First-principles data

1. orthorhombic InMn5 (No. 65), -2% axial strain in the [010] direction: PBEsol largest Mn–ligand distance in the first coordination shell 2.726 Å, mean lateral strain ε_lat 0.711 %
2. orthorhombic ZnCdCaSe3 (No. 44): PBEsol ρ 4.494 g/cm3, average nearest-neighbour interatomic distance 2.584 Å, a-axis length 4.234 Å, b 4.255 Å, lattice constant c 18.66 Å, average distance from the Ca site to its 4 nearest neighbors 2.789 Å
3. tetragonal Ge5C3 (No. 115): PBEsol calculated Eg 0.00 eV
4. tetragonal Ti4O5 (No. 87), +1% axial strain in the [001] direction: PBEsol density of states within about 0.2 eV of the Fermi energy 0.418 states/eV per atom, strain energy 1.407 meV atom⁻¹, uniaxial stress (+ tensile, − compressive) 4.555 GPa
5. tetragonal CuAu2Sb (No. 123): r2SCAN density of states within about 0.2 eV of the Fermi energy 0.321 states/eV per atom, average electron speed at the Fermi level 8.256 10⁵ m/s
6. Mg2Cu3SbO6 (R-3c), -2.4% biaxial strain in the (10-10) plane: r2SCAN strain energy 16.11 meV atom⁻¹, mean biaxial stress (tension positive) -9.064 GPa
7. rhombohedral Ca4N2ClI (No. 166): r2SCAN effective mass of electrons 0.57 m₀
8. orthorhombic Al6NiPtTi4 (No. 44): OFR2 (remark: doubtful: it includes the strain energy of another functional's geometry) enthalpy of formation -0.55 eV per atom
9. InPd6Te (P4/mmm): PBEsol enthalpy of formation -0.35 eV per atom
10. tetragonal Al4Ni5W (No. 123): PET-OMat-S (machine-learned potential) average volume per atom 12.2 Å^3/atom
11. tetragonal TiCrV2 (No. 123): PET-OMat-S (machine-learned potential) C44 8.88 GPa, ν_VRH 0.443, polycrystalline P-wave velocity 5.431 km s⁻¹, transverse acoustic velocity vT in polycrystalline form 1.743 km s⁻¹, θD from the mean sound velocity 247.1 K
12. rhombohedral Ga2MgS4 (No. 160): DD-RSH-CAM calculated Eg 1.95 eV
13. USbBi (P4/nmm), +1.2% biaxial strain in the (001) plane: HSE06 density of states within about 0.4 eV of the Fermi energy 0.361 states/eV per atom, largest on-site spin moment 2.097 μB
14. Cr2ZrTi2CN4 (Imm2): MS-PBEl magnetic moment 0.47 Bohr magnetons per atom
15. orthorhombic CF4 (No. 36), external pressure of 2 GPa: rev-vdW-DF2 calculated minimum direct band gap 9.472 eV
16. Eu2SiN2O2 (P-3m1), on the lattice of Eu2CN2O2: PBEsol density of states within about 0.2 eV of the Fermi energy 1.450 states/eV per atom, spin polarisation near the Fermi level 98.15 %, largest on-site spin moment 5.982 μB
17. 4H-Ge (No. 194): GFN1-xTB (tight binding) lowest optical phonon frequency at Γ (imaginary shown as negative) 41.84 cm^-1
18. rhombohedral PtMnTe (No. 160): PET-OMat-S (machine-learned potential) average volume per atom 21.3 Å^3/atom
19. tetragonal Al3Au4La (No. 123): BLYP (remark: doubtful: it includes the strain energy of another functional's geometry) enthalpy of formation -0.62 eV per atom
20. NiGeO3 (R-3), R-3 order with 62% unlike pairs: r2SCAN (remark: not the ground state) average volume per atom 9.8 Å^3/atom
21. orthorhombic VTlF8 (No. 38), -1% axial strain in the [001] direction: r2SCAN effective mass of electrons 0.56 m₀
22. orthorhombic Ga5N3O3 (No. 25): r2SCAN (remark: doubtful) mh* (harmonic average over directions) 2.445 m₀
23. tetragonal Mn8CrVHf6 (No. 139), in the Ti6VCrMn8 lattice: r2SCAN (remark: doubtful) transverse acoustic velocity vT in polycrystalline form 2.847 km s⁻¹, θD from the mean sound velocity 409.1 K
24. trigonal MnMgTeO6 (No. 149), external pressure of 8 GPa: HSE06 (remark: not the ground state) magnetic moment 0.33 Bohr magnetons per atom
25. Mg3MnO4 (Pmmm), +0.8% biaxial strain in the (010) plane: HSE06 largest on-site spin moment 4.340 μB
26. rhombohedral Sb2Se2S (No. 160): r²SCAN+rVV10 effective mass of electrons 0.22 m₀
27. Ti2NbMoC3 (Cm): PET-OMat-S (machine-learned potential) Voigt–Reuss–Hill shear modulus 130.1 GPa, VRH Young's modulus 326.4 GPa, ν_VRH 0.254, polycrystalline P-wave velocity 7.819 km s⁻¹, transverse acoustic velocity vT in polycrystalline form 4.490 km s⁻¹, θD from the mean sound velocity 652.5 K
28. monoclinic In2SeS (No. 10): HSE06 calculated Eg 1.17 eV
29. CeAg2In (Fm-3m): PBEsol calculated Eg 0.00 eV
30. rhombohedral PtRaCl6 (No. 166): r²SCAN+rVV10 enthalpy of formation -1.54 eV per atom
31. MnCu2B4 (Immm): SCAN+rVV10 magnetic moment 0.41 Bohr magnetons per atom
32. tetragonal SnCuSb2 (No. 122), biaxial ε∥ = +1.5%, (001) plane: SevenNet-l3i5 (machine-learned potential) strain energy 1.502 meV atom⁻¹, mean biaxial stress (tension positive) 0.535 GPa